DFT-r2SCAN gives amorphous Fe60Al12Cr6B22 (remark: a learned potential made the glass) a ρ of 6.539 g/cm³, a CN_avg of 12.1, a mean bond length of 2.478 Å and a formation energy E_f of -0.0164 eV per atom. r²SCAN+rVV10 predicts that amorphous (B2O3)0.347(Y2O3)0.266(SiO2)0.387 (remark: a learned potential made the glass) has a ρ of 3.388 g/cm³, a Young's modulus of 73.5 GPa, an average cation CN of 4.58, a mean bond length of 1.912 Å and a formation energy E_f of -3.11 eV per atom. DFT-r2SCAN gives amorphous Zr69W19B7P5 (remark: a learned potential made the glass) a ρ of 8.220 g/cm³, a CN_avg of 12.0, a mean bond length of 3.058 Å and a formation energy E_f of -0.0337 eV per atom. DFT-r2SCAN predicts that amorphous Ca70Zr20Co10 (at.%) (remark: a learned potential made the glass) has a ρ of 2.426 g/cm³, a CN_avg of 12.2, a mean bond length of 3.648 Å and a formation energy E_f of 0.123 eV per atom.